r2SCAN+rVV10 on rev-vdW-DF2 geometries gives an ordered monolayer of the sulfonic acid C4H10O3S (R-SO3H → RSO3* + ½ H2, R = butyl) on (0001) face of bare cobalt (3.17 molecules per nm², 1 per cell) (remark: not checked against measurements) a reaction energy per molecule relative to the uncoated surface and gas-phase molecules (negative = favorable) of -1.78 eV and a work function of the unfunctionalized surface of 5.14 eV. HSE06 on r2SCAN geometries gives an O atom (bonded to 2 In and 2 Zn; 2.60 Å from the defect) at an O vacancy holding two H (charge +2; as one H on metal and a hydroxyl; the missing O was bonded to 1 In and 2 Ga; nearest metals Ga at 1.9 Å, Ga at 2.1 Å, In at 2.3 Å, Zn at 2.9 Å and Zn at 3.1 Å) in amorphous InGaZnO4 (remark: such values missed their lab check; a learned potential made the glass; includes a lasting rearrangement of the glass) a ¹⁷O C_Q of 1.90 MHz.